Calculated properties

Q: What does HSE06 give for vanadium (V, which isn't a vacancy) on Hf's site in monoclinic HfO2 [P21/c] (charge 0, spin 1/2, about C1 symmetry, nucleus: V with 7 O at 1.84 to 2.34 Å, part of the defect and with the most spin) (remark: not checked against measurements)?
A: The quadrupole coupling eQVzz/h of ⁵¹V is 10.9 MHz and the field-gradient asymmetry η is 0.43.

Q: What does PBEsol on HSE06 geometries give for vanadium (V, which isn't a vacancy) on Si's site next to interstitial F in 4H-SiC [P63mc] (4H polytype, charge -1, spin 1/2, on the hexagonal site of Si, about Cs symmetry, nucleus: V with 1 F at 1.89 Å and 4 C at 1.99 to 2.03 Å, part of the defect and with the most spin) (remark: not checked against measurements; a mean over unlike nuclei or directions; the sign means little, as η is near 1)?
A: The quadrupole coupling eQVzz/h of ⁵¹V is -9.03 MHz.